First-principles data

- SiHCl₃* → SiHCl₂* + Cl* on the Si-terminated NiSi₂(111) surface with 1.7 PF₃/nm² preadsorbed, slab cell with a surface area of 1.15 nm²: rev-vdW-DF2 (remark: not checked against measurements; an adsorbed state may be short-lived) ΔrE for separately adsorbed species -1.09 eV